| Crystal | Case | Theory | Result |
|---|---|---|---|
| first intermediate in the aqueous oxidation of the Si-Si bond of SiF-Si at a corner of a ten-atom cage cut from silicon and capped with H, as on a (111) face (a cluster model of silicon) by HO2⁻ | 3 further explicit waters, etchant at 1 mol/L, multistep oxidation; at this point: adduct | B3LYP-D4/C-PCM | d(Si–Si) for the bond to the leaving group 2.360 Å; Si-O bond length (entering group) 1.718 Å; bond angle between the newly attached and departing groups 120 deg |
| aqueous Si(OH)-Si across the dimer of a nine-atom cage cut from Si(100) and capped with H | prior to attack on the bond marked by the dash | B3LYP-D4/C-PCM | d(Si–Si) for the bond to the leaving group 2.385 Å |
| first transition state in the aqueous cleavage of the Si-Si bond of SiH3-SiH3 (a cluster model of silicon) by water (helped by NH3) | 3 further explicit waters, etchant at 1 mol/L, associative path; at this point: Si-O forms and H transfer | B3LYP-D4/C-PCM | d(Si–Si) for the bond to the leaving group 2.344 Å; magnitude of the imaginary wavenumber 100 1/cm; Si-O distance (forming bond) 2.207 Å; entering group–reaction centre–leaving group angle 82 deg |
| third transition state in the aqueous cleavage of the Si-Si bond of Si(OH)-Si across the dimer of a nine-atom cage cut from Si(100) and capped with H (a cluster model of silicon) by HF | 3 further explicit waters, etchant at 1 mol/L, associative path; at this point: 2 H transfers | B3LYP-D4/C-PCM | d(Si–Si) for the bond to the leaving group 3.930 Å; magnitude of the imaginary wavenumber 967 1/cm |
| first transition state in the aqueous cleavage of the Si-Si bond of Si(OSiH3)3-SiH3 (a cluster model of silicon under its native oxide) by HF | 3 further explicit waters, etchant at 1 mol/L, associative path; at this point: Si-F forms and 2 H transfers | B3LYP-D4/C-PCM | d(Si–Si) for the bond to the leaving group 2.337 Å; magnitude of the imaginary wavenumber 484 1/cm; Si-F distance (forming bond) 1.955 Å; entering group–reaction centre–leaving group angle 80 deg |
| second intermediate in the aqueous cleavage of the Si-Si bond of SiH-Si across the dimer of a nine-atom cage cut from Si(100) and capped with H (a cluster model of silicon) by F⁻ | 3 further explicit waters, etchant at 1 mol/L, associative path; at this point: with the bond broken and a new group on the center | B3LYP-D4/C-PCM | d(Si–Si) for the bond to the leaving group 3.945 Å; Si-F bond length (entering group) 1.662 Å; bond angle between the newly attached and departing groups 169 deg |
| second transition state in the aqueous cleavage of the Si-Si bond of Si(SiH3)2(OH)-SiH3 (a cluster model of silicon) by HF with HCl | 3 further explicit waters, etchant at 1 mol/L, its parts already together, associative path; at this point: Si-Si breaks and 2 H transfers | B3LYP-D4/C-PCM | d(Si–Si) for the bond to the leaving group 3.575 Å; magnitude of the imaginary wavenumber 60 1/cm |
| gaseous Si(SiH3)Cl2⁻ | singlet, anion of: dichloro(silyl)silicon | ωB97X-D3(BJ) | Si–Si interatomic distance 2.370 Å; Si–Cl distance (center to ligand) 2.204 Å; Cl-Si-Cl angle (at the central atom) 99 degrees; Cl-Si-Si angle (at the central atom) 92 degrees |
| the gas-phase silylation SiHCl3 + SiH2Cl2 → SiHCl2SiHCl2 + HCl | - | ωB97X-D3(BJ) | Si-Si distance (new bond in the first product) 2.32 Å; Si-Si Mayer bond order (new bond in the first product) 0.90; Hirshfeld (stockholder) charge on the silicon atom at the site of reaction in the first product 0.26 e; length of the newly formed H–Cl bond in the second product 1.28 Å; H-Cl Mayer BO (bond formed, product 2) 0.99 |
| third transition state in the aqueous cleavage of the Si-Si bond of Si(OH)F2-SiH3 (a cluster model of silicon) by HF | 3 further explicit waters, etchant at 1 mol/L, associative path; at this point: 3 H transfers | B3LYP-D4/C-PCM | d(Si–Si) for the bond to the leaving group 4.080 Å; magnitude of the imaginary wavenumber 154 1/cm |
| second transition state in the aqueous cleavage of the Si-Si bond of Si(AsH2)(SiH3)(OH)-SiH3 (a cluster model of silicon with arsenic) by OH⁻ | 3 further explicit waters, etchant at 1 mol/L, associative path; at this point: Si-Si breaks | B3LYP-D4/C-PCM | d(Si–Si) for the bond to the leaving group 3.453 Å; magnitude of the imaginary wavenumber 54 1/cm |
| second intermediate in the aqueous cleavage of the Si-Si bond of SiH2(OH)-Si(SiH3)(GeH3)2 (a cluster model of SiGe) by HF | 3 further explicit waters, etchant at 1 mol/L, associative path; at this point: with the bond broken and a new group on the center | B3LYP-D4/C-PCM | d(Si–Si) for the bond to the leaving group 4.073 Å; Si-F bond length (entering group) 1.626 Å; bond angle between the newly attached and departing groups 91 deg |
| first intermediate in the aqueous cleavage of the Si-Si bond of Si(SiH3)2(OH)-SiH3 (a cluster model of silicon) by HF2⁻ | 1 further explicit water, etchant at 1 mol/L, associative path; at this point: adduct | B3LYP-D4/C-PCM | d(Si–Si) for the bond to the leaving group 2.348 Å; Si-F bond length (entering group) 1.911 Å; bond angle between the newly attached and departing groups 85 deg |
| third transition state in the aqueous cleavage of the Si-Si bond of Si(SiH3)2(OH)-SiH3 (a cluster model of silicon) by F⁻ | no further explicit waters, etchant at 1 mol/L, associative path; at this point: H transfer | B3LYP-D4/C-PCM | d(Si–Si) for the bond to the leaving group 3.989 Å; magnitude of the imaginary wavenumber 1027 1/cm |
| aqueous Si(OH)-Si at a corner of a ten-atom cage cut from silicon and capped with H, as on a (111) face | prior to attack on the bond marked by the dash | B3LYP-D4/C-PCM | d(Si–Si) for the bond to the leaving group 2.346 Å |
| second transition state in the aqueous cleavage of the Si-Si bond of Si(SiH3)(OH)2-SiH3 (a cluster model of silicon) by NH2O⁻ | 3 further explicit waters, etchant at 1 mol/L, associative path; at this point: Si-Si breaks | B3LYP-D4/C-PCM | d(Si–Si) for the bond to the leaving group 3.155 Å; magnitude of the imaginary wavenumber 61 1/cm |
| second transition state in the aqueous cleavage of the Si-Si bond of Si(OH)3-SiH3 (a cluster model of silicon) by water (helped by NH3) | 3 further explicit waters, etchant at 1 mol/L, associative path; at this point: Si-Si breaks | B3LYP-D4/C-PCM | d(Si–Si) for the bond to the leaving group 2.992 Å; magnitude of the imaginary wavenumber 146 1/cm |
| the first intermediate in the aqueous cleavage of the Si-Si bond of SiH(NH2)2-SiH3 (a cluster model of silicon-rich nitride) by OH⁻ | 3 further explicit waters, etchant at 1 mol/L, associative path; at this point: adduct | B3LYP-D4/C-PCM | d(Si–Si) for the bond to the leaving group 2.376 Å; Si-O bond length (entering group) 1.822 Å; bond angle between the newly attached and departing groups 95 deg |
| second intermediate in the aqueous cleavage of the Si-Si bond of Si(SiH3)(CH3)(OH)-SiH3 (a cluster model of silicon with carbon) by F⁻ | 3 further explicit waters, etchant at 1 mol/L, associative path; at this point: with the bond broken and a new group on the center | B3LYP-D4/C-PCM | d(Si–Si) for the bond to the leaving group 4.174 Å; Si-F bond length (entering group) 1.654 Å; bond angle between the newly attached and departing groups 107 deg |
| first transition state in the aqueous oxidation of the Si-Si bond of SiH2F-SiH3 (a cluster model of silicon) by peracetic acid | 3 further explicit waters, etchant at 1 mol/L, multistep oxidation; at this point: Si-O forms and 2 H transfers | B3LYP-D4/C-PCM | d(Si–Si) for the bond to the leaving group 2.356 Å; magnitude of the imaginary wavenumber 503 1/cm; Si-O distance (forming bond) 1.954 Å; entering group–reaction centre–leaving group angle 90 deg |
| first transition state in the aqueous cleavage of the Si-Si bond of Si(OH)3-SiH3 (a cluster model of silicon) by OH⁻ | 6 further explicit waters, etchant at 1 mol/L, associative path; at this point: Si-O forms and H transfer | B3LYP-D4/C-PCM | d(Si–Si) for the bond to the leaving group 2.333 Å; magnitude of the imaginary wavenumber 172 1/cm; Si-O distance (forming bond) 2.386 Å; entering group–reaction centre–leaving group angle 79 deg |
| third transition state in the aqueous cleavage of the Si-Si bond of Si(OSiH3)3-SiH3 (a cluster model of silicon under its native oxide) by OH⁻ | 3 further explicit waters, etchant at 1 mol/L, associative path; at this point: H transfer | B3LYP-D4/C-PCM | d(Si–Si) for the bond to the leaving group 3.969 Å; magnitude of the imaginary wavenumber 686 1/cm |
| the second transition state in the aqueous oxidation of the Si-Si bond of SiH2(OH)-SiH2F (a cluster model of silicon) by H2O2 | 3 further explicit waters, etchant at 1 mol/L, multistep oxidation; at this point: Si-O forms, Si-Si breaks, O-O breaks and 2 H transfers | B3LYP-D4/C-PCM | d(Si–Si) for the bond to the leaving group 2.448 Å; magnitude of the imaginary wavenumber 329 1/cm; Si-O distance (forming bond) 2.546 Å; entering group–reaction centre–leaving group angle 40 deg |
| gas-phase oxidative addition RhCp + Si2H6 → Rh(SiH3)2Cp | - | ωB97X-D3(BJ) | silicon–silicon distance for the ruptured bond in the reaction product 2.91 Å; Mayer bond index of the former Si–Si bond in the product 0.20; Rh-Si distance (shorter new bond in the product) 2.31 Å; Rh-Si Mayer bond order (shorter new bond in the product) 0.87; Rh-Si distance (longer new bond in the product) 2.32 Å; Rh-Si Mayer bond order (longer new bond in the product) 0.87 |